First-principles data

indium gallium oxide (amorphous, 1 In per 2 Ga), O atom (bonded to 2 In and 1 Ga; 3.93 Å from the defect) at interstitial H (charge +1; as a hydroxyl; nearest metals Ga at 2.4 Å, In at 2.6 Å, Ga at 3.1 Å, Ga at 3.2 Å and In at 3.2 Å) by r²SCAN (remark: not checked against measurements; a learned potential made the glass; includes a lasting rearrangement of the glass; without the cell's charged background, about 0.2 eV higher per unit of positive charge; with the core hole its sign may differ) -> initial-state O 1s binding energy relative to the average for oxygen in the defect-free film 0.48 eV, initial-state O 1s core-level binding energy shift relative to the same atom in the defect-free structure 0.24 eV
In-Ga-Zn oxide (amorphous, 1:1:2 metal atomic ratio), O atom (bonded to 2 Ga and 1 Zn; to 2 Ga without the defect; 2.87 Å from the defect) at an O vacancy with one H 4.8 Å away (charge -1; as H on metal; the missing O was bonded to 1 In and 2 Zn; the metals nearest to the vacant site are In at 1.4 Å, Zn at 2.0 Å, Zn at 2.5 Å, Zn at 3.1 Å and Zn at 3.3 Å) by r²SCAN (remark: not checked against measurements; a learned potential made the glass; metals trap two of the electrons, and in HSE06 such forms are almost never as stable as charge +1; without the cell's charged background, about 0.2 eV higher per unit of positive charge; with the core hole its sign may differ) -> initial-state O 1s binding energy relative to the average for oxygen in the defect-free film -0.18 eV, initial-state O 1s core-level binding energy shift relative to the same atom in the defect-free structure 0.26 eV
In-Ga-Zn oxide (amorphous, 3:1:1 metal atomic ratio), O atom (bonded to 2 In and 2 Zn; 3.91 Å from the defect) at an O vacancy with one H 2.9 Å away (charge -1; as H on metal; the missing O was bonded to 2 In, 1 Ga and 1 Zn; the metals nearest to the vacant site are In at 1.4 Å, Ga at 1.7 Å, In at 2.5 Å, Zn at 2.5 Å and In at 3.6 Å) by r²SCAN (remark: not checked against measurements; a learned potential made the glass; metals trap two of the electrons, and in HSE06 such forms are almost never as stable as charge +1; without the cell's charged background, about 0.2 eV higher per unit of positive charge; with the core hole its sign may differ) -> initial-state O 1s binding energy relative to the average for oxygen in the defect-free film 0.17 eV, initial-state O 1s core-level binding energy shift relative to the same atom in the defect-free structure -0.04 eV
amorphous In-Ga oxide (In:Ga = 2:1), O atom (of a hydroxyl; neighbours In at 2.12 Å (which has 6 O), Ga at 2.17 Å (6 O), In at 2.52 Å (4 O); H at 0.972 Å; 0.97 Å from the defect) at interstitial H (charge -1; as a hydroxyl; nearest metals In at 2.5 Å, Ga at 2.7 Å, In at 2.8 Å, In at 2.8 Å and Ga at 2.9 Å) by r²SCAN (remark: not checked against measurements; a learned potential made the glass; it may ionize in a larger cell; metals trap two of the electrons, and in HSE06 such forms are almost never as stable as charge +1; includes a lasting rearrangement of the glass; without the cell's charged background, about 0.2 eV higher per unit of positive charge; with the core hole its sign may differ) -> initial-state O 1s binding energy relative to the average for oxygen in the defect-free film 0.53 eV, initial-state O 1s core-level binding energy shift relative to the same atom in the defect-free structure 1.27 eV
In-Ga-Zn oxide (amorphous, 3:2:1 metal atomic ratio), O atom (bonded to 2 In and 1 Ga; to 3 In and 1 Ga without the defect; 2.73 Å from the defect) at an O vacancy holding two H (charge 0; as two H on metals; the missing O was bonded to 3 In and 1 Ga; nearest metals In at 2.1 Å, Ga at 2.2 Å, In at 2.4 Å, In at 2.4 Å and Ga at 3.7 Å) by r²SCAN (remark: not checked against measurements; a learned potential made the glass; with the core hole its sign may differ) -> initial-state O 1s binding energy relative to the average for oxygen in the defect-free film -0.25 eV, initial-state O 1s core-level binding energy shift relative to the same atom in the defect-free structure -0.43 eV
indium zinc oxide (amorphous, 5 In per 1 Zn), O atom (bonded to 3 In; 3.00 Å from the defect) at an O vacancy holding one H (charge +1; as H on metal; the missing O was bonded to 3 In; nearest metals In at 1.9 Å, In at 2.0 Å, In at 2.1 Å, In at 3.6 Å and In at 3.7 Å) by r²SCAN (remark: not checked against measurements; a learned potential made the glass; without the cell's charged background, about 0.2 eV higher per unit of positive charge; with the core hole its sign may differ) -> initial-state O 1s binding energy relative to the average for oxygen in the defect-free film 0.08 eV, initial-state O 1s core-level binding energy shift relative to the same atom in the defect-free structure 0.19 eV
amorphous InGaZnO4 (cooled at 3 K/ps), O atom (bonded to 3 In and 1 Ga; 2.77 Å from the defect) at an O vacancy holding one H (charge +1; as H on metal; the missing O was bonded to 1 In, 1 Ga and 1 Zn; nearest metals Zn at 1.8 Å, In at 2.0 Å, Ga at 2.5 Å, Ga at 3.3 Å and In at 3.7 Å) by r²SCAN (remark: not checked against measurements; a learned potential made the glass; without the cell's charged background, about 0.2 eV higher per unit of positive charge; with the core hole its sign may differ) -> initial-state O 1s binding energy relative to the average for oxygen in the defect-free film 0.21 eV, initial-state O 1s core-level binding energy shift relative to the same atom in the defect-free structure 0.15 eV
In-Ga-Zn oxide (amorphous, 2:1:2 metal atomic ratio), O atom (bonded to 3 In and 1 Ga; 2.70 Å from the defect) at interstitial H (charge -1; as H on metal; nearest metals In at 1.8 Å, In at 2.2 Å, Ga at 2.7 Å, Zn at 2.8 Å and Ga at 2.9 Å) by r²SCAN (remark: not checked against measurements; a learned potential made the glass; usually not the lowest form at this charge; without the cell's charged background, about 0.2 eV higher per unit of positive charge; with the core hole its sign may differ) -> initial-state O 1s binding energy relative to the average for oxygen in the defect-free film 0.71 eV, initial-state O 1s core-level binding energy shift relative to the same atom in the defect-free structure -0.16 eV
gallium zinc oxide (amorphous, 2 Ga per 1 Zn), O atom (bonded to 2 Ga and 1 Zn; 2.79 Å from the defect) at an O vacancy holding one H (charge +1; as H on metal; the missing O was bonded to 2 Ga and 2 Zn; nearest metals Ga at 1.7 Å, Ga at 2.2 Å, Zn at 2.5 Å, Zn at 2.5 Å and Zn at 2.9 Å) by r²SCAN (remark: not checked against measurements; a learned potential made the glass; without the cell's charged background, about 0.2 eV higher per unit of positive charge; with the core hole its sign may differ) -> initial-state O 1s binding energy relative to the average for oxygen in the defect-free film 0.19 eV, initial-state O 1s core-level binding energy shift relative to the same atom in the defect-free structure 0.13 eV
indium gallium oxide (amorphous, 3 In per 1 Ga), O atom (bonded to 3 In and 1 Ga; 2.57 Å from the defect) at an O vacancy holding two H (charge +2; as one H on metal and a hydroxyl; the missing O was bonded to 2 In and 2 Ga; nearest metals Ga at 1.8 Å, In at 2.4 Å, Ga at 2.4 Å, In at 2.4 Å and Ga at 3.4 Å) by r²SCAN (remark: not checked against measurements; a learned potential made the glass; without the cell's charged background, about 0.2 eV higher per unit of positive charge; with the core hole its sign may differ) -> initial-state O 1s binding energy relative to the average for oxygen in the defect-free film -0.05 eV, initial-state O 1s core-level binding energy shift relative to the same atom in the defect-free structure -0.02 eV
indium zinc oxide (amorphous, 1 In per 3 Zn), O atom (bonded to 2 In and 2 Zn; 3.79 Å from the defect) at an O vacancy holding one H (charge +1; as H on metal; the missing O was bonded to 1 In and 3 Zn; nearest metals Zn at 2.0 Å, Zn at 2.1 Å, In at 2.4 Å, Zn at 2.8 Å and Zn at 3.4 Å) by r²SCAN (remark: not checked against measurements; a learned potential made the glass; without the cell's charged background, about 0.2 eV higher per unit of positive charge; with the core hole its sign may differ) -> initial-state O 1s binding energy relative to the average for oxygen in the defect-free film -0.57 eV, initial-state O 1s core-level binding energy shift relative to the same atom in the defect-free structure 0.04 eV
indium gallium oxide (amorphous, 1 In per 1 Ga), O atom (bonded to 2 In and 1 Ga; 3.80 Å from the defect) at an O vacancy (charge 0; the missing O was bonded to 2 In and 2 Ga; nearest metals Ga at 1.3 Å, In at 1.9 Å, In at 2.2 Å, Ga at 2.6 Å and Ga at 3.6 Å) by r²SCAN (remark: not checked against measurements; a learned potential made the glass; with the core hole its sign may differ) -> initial-state O 1s binding energy relative to the average for oxygen in the defect-free film -0.81 eV, initial-state O 1s core-level binding energy shift relative to the same atom in the defect-free structure -0.07 eV
gallium zinc oxide (amorphous, 1 Ga per 5 Zn), O atom (neighbours Zn at 2.01 Å (which has 4 O), Zn at 2.01 Å (4 O), Zn at 2.02 Å (4 O), Zn at 2.06 Å (4 O)), quenched, defect-free, sample ID 4 by r²SCAN (remark: not checked against measurements; a learned potential made the glass) -> initial-state O 1s binding energy relative to the average for oxygen in the defect-free film 0.26 eV
indium gallium oxide (amorphous, 1 In per 5 Ga), O atom (bonded to 3 Ga; 2.80 Å from the defect) at an O vacancy holding one H (charge -1; as H on metal; the missing O was bonded to 1 In and 2 Ga; nearest metals Ga at 1.4 Å, Ga at 1.6 Å, In at 2.4 Å, Ga at 2.9 Å and Ga at 3.4 Å) by r²SCAN (remark: not checked against measurements; a learned potential made the glass; metals trap two of the electrons, and in HSE06 such forms are almost never as stable as charge +1; without the cell's charged background, about 0.2 eV higher per unit of positive charge; with the core hole its sign may differ) -> initial-state O 1s binding energy relative to the average for oxygen in the defect-free film 0.57 eV, initial-state O 1s core-level binding energy shift relative to the same atom in the defect-free structure -0.10 eV
In-Ga-Zn oxide (amorphous, 1:4:1 metal atomic ratio), O atom (bonded to 1 In, 1 Ga and 2 Zn; 3.80 Å from the defect) at an O vacancy (charge 0; the missing O was bonded to 3 Ga; nearest metals Ga at 2.2 Å, Ga at 2.3 Å, Ga at 2.3 Å, Zn at 2.8 Å and Ga at 3.1 Å) by r²SCAN (remark: not checked against measurements; a learned potential made the glass; includes a lasting rearrangement of the glass; with the core hole its sign may differ) -> initial-state O 1s binding energy relative to the average for oxygen in the defect-free film -0.17 eV, initial-state O 1s core-level binding energy shift relative to the same atom in the defect-free structure -0.31 eV
indium zinc oxide (amorphous, 1 In per 2 Zn), O atom (bonded to 2 In and 2 Zn; 3.57 Å from the defect) at an O vacancy (charge +2; the missing O was bonded to 5 Zn; nearest metals Zn at 2.0 Å, Zn at 2.1 Å, Zn at 2.1 Å, Zn at 2.5 Å and Zn at 2.5 Å) by r²SCAN (remark: not checked against measurements; a learned potential made the glass; includes a lasting rearrangement of the glass; without the cell's charged background, about 0.2 eV higher per unit of positive charge; with the core hole its sign may differ) -> initial-state O 1s binding energy relative to the average for oxygen in the defect-free film 0.05 eV, initial-state O 1s core-level binding energy shift relative to the same atom in the defect-free structure -0.07 eV
gallium zinc oxide (amorphous, 1 Ga per 2 Zn), O atom (bonded to 1 Ga and 3 Zn; 2.95 Å from the defect) at an O vacancy (charge 0; the missing O was bonded to 1 Ga and 2 Zn; nearest metals Ga at 1.5 Å, Zn at 1.5 Å, Zn at 1.9 Å, Ga at 3.0 Å and Zn at 3.3 Å) by r²SCAN (remark: not checked against measurements; a learned potential made the glass; with the core hole its sign may differ) -> initial-state O 1s binding energy relative to the average for oxygen in the defect-free film 0.72 eV, initial-state O 1s core-level binding energy shift relative to the same atom in the defect-free structure 0.28 eV
amorphous Ga-Zn oxide (Ga:Zn = 5:1), O atom (bonded to 2 Ga and 1 Zn; 3.40 Å from the defect) at interstitial H (charge -1; as H on metal; nearest metals Ga at 1.5 Å, Zn at 2.2 Å, Ga at 2.7 Å, Ga at 3.0 Å and Ga at 3.3 Å) by r²SCAN (remark: not checked against measurements; a learned potential made the glass; usually not the lowest form at this charge; includes a lasting rearrangement of the glass; without the cell's charged background, about 0.2 eV higher per unit of positive charge; with the core hole its sign may differ) -> initial-state O 1s binding energy relative to the average for oxygen in the defect-free film -0.42 eV, initial-state O 1s core-level binding energy shift relative to the same atom in the defect-free structure -0.39 eV
amorphous In-Ga-Zn oxide (In:Ga:Zn = 4:1:1), O atom (bonded to 4 In; 3.92 Å from the defect) (the higher in shift of 2 such) at two interstitial H from a split H2 (charge 0; as one H on metal and a hydroxyl; the metals nearest to either H are In at 1.8 Å, In at 2.6 Å, In at 2.6 Å, In at 2.6 Å and In at 2.7 Å) by r²SCAN (remark: not checked against measurements; a learned potential made the glass; with the core hole its sign may differ) -> initial-state O 1s binding energy relative to the average for oxygen in the defect-free film 0.23 eV, initial-state O 1s core-level binding energy shift relative to the same atom in the defect-free structure -0.02 eV
indium zinc oxide (amorphous, 2 In per 1 Zn), O atom (of a hydroxyl; neighbours In at 2.21 Å (which has 6 O), In at 2.30 Å (5 O), In at 2.37 Å (6 O); H at 0.970 Å; 0.97 Å from the defect) at interstitial H (charge +1; as a hydroxyl; nearest metals In at 2.6 Å, In at 2.6 Å, In at 2.9 Å, In at 3.4 Å and In at 3.5 Å) by r²SCAN (remark: not checked against measurements; a learned potential made the glass; without the cell's charged background, about 0.2 eV higher per unit of positive charge; with the core hole its sign may differ) -> initial-state O 1s binding energy relative to the average for oxygen in the defect-free film 1.05 eV, initial-state O 1s core-level binding energy shift relative to the same atom in the defect-free structure 1.69 eV
indium zinc oxide (amorphous, 1 In per 5 Zn), O atom (bonded to 4 Zn; 2.88 Å from the defect) at an O vacancy with one H 4.0 Å away (charge -1; as H on metal; the missing O was bonded to 4 Zn; the metals nearest to the vacant site are In at 1.9 Å, Zn at 2.0 Å, Zn at 2.0 Å, Zn at 2.0 Å and In at 3.2 Å) by r²SCAN (remark: not checked against measurements; a learned potential made the glass; it may ionize in a larger cell; metals trap two of the electrons, and in HSE06 such forms are almost never as stable as charge +1; without the cell's charged background, about 0.2 eV higher per unit of positive charge; with the core hole its sign may differ) -> initial-state O 1s binding energy relative to the average for oxygen in the defect-free film 0.44 eV, initial-state O 1s core-level binding energy shift relative to the same atom in the defect-free structure 0.47 eV
In<sub>2</sub>O<sub>3</sub> in the amorphous phase, O atom (bonded to 4 In; 2.73 Å from the defect) at an O vacancy holding two H (charge 0; as two H on metals; the missing O was bonded to 4 In; nearest metals In at 2.0 Å, In at 2.2 Å, In at 2.3 Å, In at 2.4 Å and In at 3.3 Å) by r²SCAN (remark: not checked against measurements; a learned potential made the glass; with the core hole its sign may differ) -> initial-state O 1s binding energy relative to the average for oxygen in the defect-free film -0.07 eV, initial-state O 1s core-level binding energy shift relative to the same atom in the defect-free structure -0.10 eV
In-Ga-Zn oxide (amorphous, 10:1:1 metal atomic ratio), O atom (neighbours In at 2.11 Å (which has 5 O), In at 2.20 Å (5 O), In at 2.21 Å (5 O), In at 2.30 Å (4 O); 2.7 Å from the defect) at an O vacancy (charge 0; the missing O was bonded to 4 In; nearest metals In at 1.5 Å, In at 1.9 Å, In at 2.4 Å, In at 2.6 Å and In at 3.7 Å) by r²SCAN (remark: not checked against measurements; a learned potential made the glass; includes a lasting rearrangement of the glass; with the core hole its sign may differ) -> initial-state O 1s binding energy relative to the average for oxygen in the defect-free film 0.29 eV, initial-state O 1s core-level binding energy shift relative to the same atom in the defect-free structure 0.53 eV
In-Ga-Zn oxide (amorphous, 2:3:1 metal atomic ratio), O atom (bonded to 1 In and 2 Ga; 3.55 Å from the defect) at interstitial H (charge -1; as a hydroxyl; nearest metals Zn at 2.4 Å, Zn at 2.5 Å, In at 2.6 Å, Ga at 2.9 Å and Ga at 3.3 Å) by r²SCAN (remark: not checked against measurements; a learned potential made the glass; metals trap two of the electrons, and in HSE06 such forms are almost never as stable as charge +1; includes a lasting rearrangement of the glass; without the cell's charged background, about 0.2 eV higher per unit of positive charge; with the core hole its sign may differ) -> initial-state O 1s binding energy relative to the average for oxygen in the defect-free film -0.19 eV, initial-state O 1s core-level binding energy shift relative to the same atom in the defect-free structure 0.04 eV